{"compound": "rhombohedral GeTe3Tl3", "space_group": "R-3", "system": "temperature: 600, bands: hse06, carriers: holes, doping: 19", "method": "phonons at Γ and the response to a field (r2SCAN+rVV10)", "static dielectric constant εs (AMSET input)": 26.7, "effective POP energy [meV]": 10}
{"compound": "rhombohedral CaSb2Te4", "space_group": "R-3m", "system": "temperature: 600, bands: hse06, carriers: holes, doping: 19", "method": "phonons at Γ and the response to a field (r2SCAN+rVV10)", "static dielectric constant εs (AMSET input)": 53.0, "effective POP energy [meV]": 18}
{"compound": "tetragonal KMgSb", "space_group": "P4/nmm", "method": "phonons at Γ and the response to a field (r2SCAN+rVV10)", "static dielectric constant εs (AMSET input)": 10.8, "effective POP energy [meV]": 22}
{"compound": "orthorhombic GaNOZn", "space_group": "Pmc2_1", "method": "phonons at Γ and the response to a field (r2SCAN)", "static dielectric constant εs (AMSET input)": 10.4, "effective POP energy [meV]": 70}
{"compound": "Te4S", "space_group": "P3221", "system": "temperature: 300, bands: hse06, carriers: holes, doping: 19", "method": "phonons at Γ and the response to a field (r2SCAN+rVV10)", "static dielectric constant εs (AMSET input)": 26.5, "effective POP energy [meV]": 12}
{"compound": "orthorhombic MgTe3Zn", "space_group": "Pnma", "system": "temperature: 600, bands: hse06, carriers: electrons, doping: 19", "method": "phonons at Γ and the response to a field (r2SCAN+rVV10)", "static dielectric constant εs (AMSET input)": 13.4, "effective POP energy [meV]": 25}
{"compound": "monoclinic Ba3C4N2", "space_group": "P2_1/c", "system": "temperature: 900, bands: hse06, carriers: electrons, doping: 19", "method": "phonons at Γ and the response to a field (r2SCAN)", "static dielectric constant εs (AMSET input)": 24.6, "effective POP energy [meV]": 27}
{"compound": "tetragonal GaO6PbSb", "space_group": "P4_2nm", "system": "temperature: 300, bands: hse06, carriers: electrons, doping: 19", "method": "phonons at Γ and the response to a field (r2SCAN)", "static dielectric constant εs (AMSET input)": 14.3, "effective POP energy [meV]": 60}
{"compound": "chalcopyrite Sb2SiZn", "system": "temperature: 300, bands: hse06, carriers: electrons, doping: 19", "method": "phonons at Γ and the response to a field (r2SCAN)", "static dielectric constant εs (AMSET input)": 15.2, "effective POP energy [meV]": 26}
{"compound": "YAuTe2", "space_group": "P-421m", "system": "temperature: 600, bands: hse06, carriers: holes, doping: 19", "method": "phonons at Γ and the response to a field (r2SCAN)", "static dielectric constant εs (AMSET input)": 19.4, "effective POP energy [meV]": 19}
{"compound": "orthorhombic InKSb4", "space_group": "Pnma", "system": "temperature: 600, bands: hse06, carriers: electrons, doping: 19", "method": "phonons at Γ and the response to a field (r2SCAN)", "static dielectric constant εs (AMSET input)": 13.4, "effective POP energy [meV]": 13}
{"compound": "tetragonal AuCaSbSr", "space_group": "P4/nmm", "system": "temperature: 300, bands: hse06, carriers: holes, doping: 19", "method": "phonons at Γ and the response to a field (r2SCAN)", "static dielectric constant εs (AMSET input)": 34.9, "effective POP energy [meV]": 19}
{"compound": "cubic AlAuZr", "space_group": "F-43m", "system": "temperature: 900, bands: hse06, carriers: holes, doping: 19", "method": "phonons at Γ and the response to a field (r2SCAN)", "static dielectric constant εs (AMSET input)": 22.8, "effective POP energy [meV]": 26}
{"compound": "orthorhombic AlCuHg2Te4", "space_group": "Pmn2_1", "method": "phonons at Γ and the response to a field (r2SCAN+rVV10)", "static dielectric constant εs (AMSET input)": 15.4, "effective POP energy [meV]": 12}
{"compound": "orthorhombic AsCdP", "space_group": "I2_12_12_1", "system": "temperature: 600, bands: hse06, carriers: holes, doping: 19", "method": "phonons at Γ and the response to a field (r2SCAN+rVV10)", "static dielectric constant εs (AMSET input)": 15.4, "effective POP energy [meV]": 16}
{"compound": "orthorhombic InLiSb4", "space_group": "Pnma", "system": "temperature: 600, bands: hse06, carriers: electrons, doping: 19", "method": "phonons at Γ and the response to a field (r2SCAN)", "static dielectric constant εs (AMSET input)": 17.5, "effective POP energy [meV]": 19}